a C vacancy near the SiO₂ interface on both polar faces of 4H-SiC (model 3) (in 4H-SiC, 5.8 Å from interface 2 on the C face (000-1) facing SiO₂, bonded to 4 Si) was studied in HSE06 (remark: one site in one model; this method missed its lab check), where its effective U for charge state +1 equals 0.10 eV, its effective U for charge state 0 equals 1.25 eV and its effective U for charge state -1 equals -0.08 eV.